{"compound": "AlRu2Co2Ti3", "space_group": "C2/m, #12", "method": "PET-OMat-S (machine-learned potential)", "mixing enthalpy with respect to I4/mmm Ti3Ru4Al and I4/mmm Ti3Co4Al [meV atom⁻¹]": 3.040}